Simulation summary

Calculations on ruthenium oxide (Ru$_2$O$_5$) in P4$_2$/mnm with r2SCAN meta-GGA yield a rigidity modulus of 27 GPa and a modulus of elasticity of 70 GPa.
With r²SCAN+rVV10, we obtain for rubidium niobium molybdenum selenide (RbNbMo$_2$Se$_6$) in P-62m a rigidity modulus of 22 GPa and a modulus of elasticity of 56 GPa.
With r2SCAN meta-GGA, we obtain for hafnium oxide (Hf$_{12}$O$_{23}$) in P1 a rigidity modulus of 97 GPa and a modulus of elasticity of 247 GPa.
Calculations on Ag$_2$BaGeS$_4$ in I222 with r²SCAN+rVV10 yield a rigidity modulus of 19 GPa and a modulus of elasticity of 51 GPa.
Calculations on intermetallic Pt$_2$ZnAl in P4/mmm with r2SCAN meta-GGA yield a rigidity modulus of 77 GPa and a modulus of elasticity of 204 GPa.
Measurements on NbN (phase not stated) find a shear modulus of 156 GPa (isotropic average). Calculations on ε-niobium nitride with r2SCAN meta-GGA yield a rigidity modulus of 76 GPa.
With r2SCAN meta-GGA, we obtain for Ga7TcSi8O28 in P1 a rigidity modulus of 68 GPa and a modulus of elasticity of 172 GPa.
Calculations on intermetallic Mg$_3$Pd$_2$ in P4/mbm with r2SCAN meta-GGA yield a rigidity modulus of 22 GPa and a modulus of elasticity of 60 GPa.